Task: estimate the WC+SOC result for TiCuPt (P63/mmc) (on the lattice of TiIrPt).
Answer: DOS near EF (about ±0.2 eV) 0.782 states/eV per atom

Task: estimate the PET-OMAD-S (machine-learned potential) result for BaO (P63/mmc) (at 2 GPa).
Answer: atomic volume 23.6 Å^3/atom

Task: estimate the GGA-PBEsol result for intermetallic ZrFe4Au (F-43m, cubic) (biaxially strained by -1% in the (001) plane).
Answer: magnetization M 1.24 μB/atom

Task: estimate the LDA result for chromium iron cobalt silicide (CrFeCoSi) (F-43m, cubic).
Answer: atomic volume 10.4 Å^3/atom

Task: estimate the HSE result for LiInSeS (I212121).
Answer: calculated electronic band gap 2.93 eV

Task: estimate the LDA result for magnesium copper silver antimonide (Mg4Cu3AgSb4) (P-43m, cubic).
Answer: DOS near EF (about ±0.4 eV) 0.126 states/eV per atom and MgAgSb–MgCuSb mixing energy (F-43m endmembers as reference) 5.363 meV atom⁻¹

Task: estimate the GGA-PBEsol result for La2Se3S (Imm2).
Answer: atomic volume 27.7 Å^3/atom

Q: What does GGA-PBEsol give for intermetallic PtZn2Ga (P63/mmc, hexagonal)?
A: The ΔEf is -0.42 eV/atom.

Q: What does PET-OMAD-S (machine-learned potential) give for ordered MoGe0.5Si1.5 (P4/nmm, tetragonal)?
A: The K0 is 194 GPa.

Q: What does vdW-DF3-opt1 give for intermetallic W2RuPt (I4/mmm, tetragonal)?
A: The atomic volume is 14.9 Å^3/atom.

Q: What does vdW-DF3-opt1 give for Ta3Se2 (I4/mmm)?
A: The atomic volume is 19.0 Å^3/atom.

Task: estimate the r²SCAN result for Ca1 O6 Sb2 Sn1 (R3, rhombohedral) (+2.25% shear deformation between [1-100] and [0001]) (remark: doubtful).
Answer: lowest Γ-point phonon frequency excluding acoustic modes (imaginary reported as negative) 35.42 cm^-1, direction-averaged optical dielectric constant 3.765 and directionally averaged long-wavelength refractive index 1.940

Q: What does r²SCAN+rVV10 give for RbScZnBr6 (P312)?
A: The ΔEf is -1.83 eV/atom.

Task: estimate the HSE result for hexagonal Mn3Ge (P63/mmc, hexagonal) (ε_[0001] = -2.25%, uniaxial).
Answer: lowest Γ-point phonon frequency excluding acoustic modes (imaginary reported as negative) 91.12 cm^-1

Q: What does r²SCAN give for zirconium molybdenum nitride (ZrMoN) (Pmn21, orthorhombic)?
A: The ΔEf is -0.86 eV/atom.

Task: estimate the MACE-MPA-0 (machine-learned potential) result for intermetallic NiPt5Cu4Ga2 (C2/m, monoclinic).
Answer: lowest Γ-point phonon frequency excluding acoustic modes (imaginary reported as negative) 43.78 cm^-1